scalar-relativistic PBE0 gives an isolated neutral F–Sr atom pair (lowest state found, E(AB) − E(A) − E(B)) (remark: not checked against measurements) a pair interaction energy at an interatomic distance of 1.6 Å of -2.227 eV and a pair interaction energy at an interatomic distance of 1.8 Å of -4.789 eV.
scalar-relativistic ωB97M-V predicts that an isolated neutral Na–Zn atom pair (lowest state found, E(AB) − E(A) − E(B)) (remark: not checked against measurements) has a pair interaction energy at an interatomic distance of 2.8 Å of 0.041 eV.
scalar-relativistic CCSD(T) gives an isolated neutral Ru–Xe atom pair (lowest state found, E(AB) − E(A) − E(B)) (remark: not checked against measurements) a pair interaction energy at an interatomic distance of 0.9 Å of 424.0 eV, a pair interaction energy at an interatomic distance of 1 Å of 276.2 eV, a pair interaction energy at an interatomic distance of 1.1 Å of 180.3 eV, a pair interaction energy at an interatomic distance of 1.2 Å of 118.5 eV, a pair interaction energy at an interatomic distance of 1.3 Å of 78.37 eV and a pair interaction energy at an interatomic distance of 1.4 Å of 51.39 eV.
scalar-relativistic MP2 predicts that an isolated neutral Na–Kr atom pair (lowest state found, E(AB) − E(A) − E(B)) (remark: not checked against measurements) has a pair interaction energy at an interatomic distance of 0.5 Å of 832.1 eV, a pair interaction energy at an interatomic distance of 0.6 Å of 489.9 eV, a pair interaction energy at an interatomic distance of 0.7 Å of 289.0 eV, a pair interaction energy at an interatomic distance of 0.8 Å of 175.9 eV, a pair interaction energy at an interatomic distance of 0.9 Å of 112.8 eV and a pair interaction energy at an interatomic distance of 1 Å of 76.21 eV.
scalar-relativistic PBE0 predicts that an isolated pair of neutral Na and Ge atoms (lowest electronic state found, relative to the separate atoms) (remark: not checked against measurements) has a pair interaction energy at an interatomic distance of 1.6 Å of 5.762 eV, a pair interaction energy at an interatomic distance of 1.8 Å of 2.375 eV, a pair interaction energy at an interatomic distance of 2 Å of 0.449 eV, a pair interaction energy at an interatomic distance of 2.2 Å of -0.591 eV and a pair interaction energy at an interatomic distance of 2.4 Å of -1.098 eV.
scalar-relativistic MP2 gives an isolated neutral Li–Ca atom pair (lowest state found, E(AB) − E(A) − E(B)) (remark: not checked against measurements) a pair interaction energy at an interatomic distance of 0.3 Å of 673.3 eV, a pair interaction energy at an interatomic distance of 0.35 Å of 471.7 eV, a pair interaction energy at an interatomic distance of 0.4 Å of 339.2 eV, a pair interaction energy at an interatomic distance of 0.45 Å of 250.8 eV, a pair interaction energy at an interatomic distance of 0.5 Å of 190.7 eV and a pair interaction energy at an interatomic distance of 0.6 Å of 119.6 eV.
scalar-relativistic MP2 gives an isolated neutral Ca–Ru atom pair (lowest state found, E(AB) − E(A) − E(B)) (remark: not checked against measurements) a pair interaction energy at an interatomic distance of 0.3 Å of 6152.3 eV, a pair interaction energy at an interatomic distance of 0.35 Å of 4187.0 eV, a pair interaction energy at an interatomic distance of 0.4 Å of 2906.8 eV, a pair interaction energy at an interatomic distance of 0.45 Å of 2088.1 eV, a pair interaction energy at an interatomic distance of 0.5 Å of 1539.3 eV and a pair interaction energy at an interatomic distance of 0.6 Å of 885.3 eV.
scalar-relativistic CCSD(T) predicts that an isolated neutral Cl–Fe atom pair (lowest state found, E(AB) − E(A) − E(B)) (remark: not checked against measurements; less sure, as one determinant describes the pair poorly) has a pair interaction energy at an interatomic distance of 1.6 Å of 0.979 eV and a pair interaction energy at an interatomic distance of 1.8 Å of -1.970 eV.
scalar-relativistic ωB97M-V gives an isolated neutral K–Se atom pair (lowest state found, E(AB) − E(A) − E(B)) (remark: not checked against measurements) a pair interaction energy at an interatomic distance of 1.8 Å of 4.714 eV, a pair interaction energy at an interatomic distance of 2 Å of 1.098 eV, a pair interaction energy at an interatomic distance of 2.2 Å of -0.827 eV and a pair interaction energy at an interatomic distance of 2.4 Å of -1.783 eV.
scalar-relativistic LDA predicts that an isolated neutral N–Cl atom pair (lowest state found, E(AB) − E(A) − E(B)) (remark: not checked against measurements) has a pair interaction energy at an interatomic distance of 0.8 Å of 66.15 eV, a pair interaction energy at an interatomic distance of 0.9 Å of 34.63 eV, a pair interaction energy at an interatomic distance of 1 Å of 16.59 eV, a pair interaction energy at an interatomic distance of 1.1 Å of 6.455 eV, a pair interaction energy at an interatomic distance of 1.2 Å of 0.886 eV and a pair interaction energy at an interatomic distance of 1.3 Å of -2.067 eV.
scalar-relativistic LDA predicts that an isolated neutral Nb–Xe atom pair (lowest state found, E(AB) − E(A) − E(B)) (remark: not checked against measurements) has a pair interaction energy at an interatomic distance of 0.8 Å of 634.3 eV, a pair interaction energy at an interatomic distance of 0.9 Å of 406.9 eV, a pair interaction energy at an interatomic distance of 1 Å of 270.6 eV, a pair interaction energy at an interatomic distance of 1.1 Å of 183.1 eV, a pair interaction energy at an interatomic distance of 1.2 Å of 124.9 eV and a pair interaction energy at an interatomic distance of 1.3 Å of 86.15 eV.
scalar-relativistic ωB97M-V predicts that an isolated neutral Mg–Ta atom pair (lowest state found, E(AB) − E(A) − E(B)) (remark: not checked against measurements; lacks spin-orbit coupling, which matters here) has a pair interaction energy at an interatomic distance of 1.5 Å of 15.86 eV, a pair interaction energy at an interatomic distance of 1.6 Å of 11.51 eV, a pair interaction energy at an interatomic distance of 1.8 Å of 6.339 eV, a pair interaction energy at an interatomic distance of 2 Å of 3.153 eV, a pair interaction energy at an interatomic distance of 2.2 Å of 1.461 eV and a pair interaction energy at an interatomic distance of 2.4 Å of 0.536 eV.
scalar-relativistic CCSD(T) gives an isolated neutral Fe–Kr atom pair (lowest state found, E(AB) − E(A) − E(B)) (remark: not checked against measurements) a pair interaction energy at an interatomic distance of 0.35 Å of 4284.0 eV, a pair interaction energy at an interatomic distance of 0.4 Å of 2924.4 eV, a pair interaction energy at an interatomic distance of 0.45 Å of 2076.0 eV, a pair interaction energy at an interatomic distance of 0.5 Å of 1524.7 eV, a pair interaction energy at an interatomic distance of 0.6 Å of 860.2 eV and a pair interaction energy at an interatomic distance of 0.7 Å of 506.4 eV.
scalar-relativistic MP2 predicts that an isolated pair of neutral C and Rb atoms (lowest electronic state found, relative to the separate atoms) (remark: not checked against measurements) has a pair interaction energy at an interatomic distance of 0.4 Å of 934.6 eV, a pair interaction energy at an interatomic distance of 0.45 Å of 677.5 eV, a pair interaction energy at an interatomic distance of 0.5 Å of 503.8 eV, a pair interaction energy at an interatomic distance of 0.6 Å of 298.1 eV, a pair interaction energy at an interatomic distance of 0.7 Å of 186.0 eV and a pair interaction energy at an interatomic distance of 0.8 Å of 116.6 eV.
scalar-relativistic PBE0 gives an isolated neutral Na–Te atom pair (lowest state found, E(AB) − E(A) − E(B)) (remark: not checked against measurements) a pair interaction energy at an interatomic distance of 1.3 Å of 28.04 eV, a pair interaction energy at an interatomic distance of 1.4 Å of 19.29 eV, a pair interaction energy at an interatomic distance of 1.5 Å of 13.36 eV, a pair interaction energy at an interatomic distance of 1.6 Å of 9.181 eV, a pair interaction energy at an interatomic distance of 1.8 Å of 3.911 eV and a pair interaction energy at an interatomic distance of 2 Å of 1.052 eV.
scalar-relativistic MP2 gives an isolated neutral K–Ni atom pair (lowest state found, E(AB) − E(A) − E(B)) (remark: not checked against measurements) a pair interaction energy at an interatomic distance of 1.1 Å of 38.27 eV, a pair interaction energy at an interatomic distance of 1.2 Å of 22.63 eV, a pair interaction energy at an interatomic distance of 1.5 Å of 4.146 eV, a pair interaction energy at an interatomic distance of 2 Å of 0.262 eV and a pair interaction energy at an interatomic distance of 2.2 Å of -0.592 eV.
scalar-relativistic r2SCAN gives an isolated pair of neutral Mg and Zr atoms (lowest electronic state found, relative to the separate atoms) (remark: not checked against measurements; r2SCAN's free Zr atom has a configuration that isn't the lowest in CCSD(T)) a pair interaction energy at an interatomic distance of 1.5 Å of 15.03 eV, a pair interaction energy at an interatomic distance of 1.6 Å of 10.70 eV, a pair interaction energy at an interatomic distance of 1.8 Å of 5.521 eV, a pair interaction energy at an interatomic distance of 2 Å of 2.599 eV, a pair interaction energy at an interatomic distance of 2.2 Å of 1.005 eV and a pair interaction energy at an interatomic distance of 2.4 Å of 0.118 eV.
scalar-relativistic MP2 predicts that an isolated neutral Sc–Sn atom pair (lowest state found, E(AB) − E(A) − E(B)) (remark: not checked against measurements) has a pair interaction energy at an interatomic distance of 0.3 Å of 7037.2 eV, a pair interaction energy at an interatomic distance of 0.35 Å of 4742.0 eV, a pair interaction energy at an interatomic distance of 0.4 Å of 3327.5 eV, a pair interaction energy at an interatomic distance of 0.45 Å of 2413.5 eV, a pair interaction energy at an interatomic distance of 0.5 Å of 1802.4 eV and a pair interaction energy at an interatomic distance of 0.6 Å of 1030.4 eV.
scalar-relativistic CCSD(T) predicts that an isolated neutral Ga–Sb atom pair (lowest state found, E(AB) − E(A) − E(B)) (remark: not checked against measurements) has a pair interaction energy at an interatomic distance of 2.4 Å of -1.348 eV.
scalar-relativistic r2SCAN predicts that an isolated neutral Zr–Lu atom pair (lowest state found, E(AB) − E(A) − E(B)) (remark: not checked against measurements; r2SCAN's free Zr atom has a configuration that isn't the lowest in CCSD(T)) has a pair interaction energy at an interatomic distance of 1.8 Å of 4.243 eV, a pair interaction energy at an interatomic distance of 2 Å of 0.697 eV, a pair interaction energy at an interatomic distance of 2.2 Å of -0.760 eV and a pair interaction energy at an interatomic distance of 2.4 Å of -1.559 eV.
scalar-relativistic r2SCAN gives an isolated pair of neutral Re and Bi atoms (lowest electronic state found, relative to the separate atoms) (remark: not checked against measurements) a pair interaction energy at an interatomic distance of 0.45 Å of 8140.4 eV, a pair interaction energy at an interatomic distance of 0.5 Å of 5647.9 eV, a pair interaction energy at an interatomic distance of 0.6 Å of 2936.1 eV, a pair interaction energy at an interatomic distance of 0.7 Å of 1644.8 eV, a pair interaction energy at an interatomic distance of 0.8 Å of 963.4 eV and a pair interaction energy at an interatomic distance of 0.9 Å of 585.5 eV.
scalar-relativistic PBE0 predicts that an isolated neutral Na–Ir atom pair (lowest state found, E(AB) − E(A) − E(B)) (remark: not checked against measurements; lacks spin-orbit coupling, which matters here) has a pair interaction energy at an interatomic distance of 0.9 Å of 153.9 eV, a pair interaction energy at an interatomic distance of 1 Å of 96.77 eV, a pair interaction energy at an interatomic distance of 1.1 Å of 60.56 eV, a pair interaction energy at an interatomic distance of 1.2 Å of 37.88 eV, a pair interaction energy at an interatomic distance of 1.3 Å of 23.84 eV and a pair interaction energy at an interatomic distance of 1.4 Å of 15.25 eV.
scalar-relativistic ωB97M-V predicts that an isolated pair of neutral Te and Hf atoms (lowest electronic state found, relative to the separate atoms) (remark: not checked against measurements; lacks spin-orbit coupling, which matters here) has a pair interaction energy at an interatomic distance of 1.8 Å of 8.623 eV, a pair interaction energy at an interatomic distance of 2 Å of 0.697 eV, a pair interaction energy at an interatomic distance of 2.2 Å of -2.776 eV and a pair interaction energy at an interatomic distance of 2.4 Å of -3.936 eV.
scalar-relativistic LDA predicts that an isolated neutral Co–Ag atom pair (lowest state found, E(AB) − E(A) − E(B)) (remark: not checked against measurements) has a pair interaction energy at an interatomic distance of 0.3 Å of 8062.5 eV, a pair interaction energy at an interatomic distance of 0.35 Å of 5415.8 eV, a pair interaction energy at an interatomic distance of 0.4 Å of 3759.9 eV, a pair interaction energy at an interatomic distance of 0.45 Å of 2698.7 eV, a pair interaction energy at an interatomic distance of 0.5 Å of 1979.3 eV and a pair interaction energy at an interatomic distance of 0.6 Å of 1038.9 eV.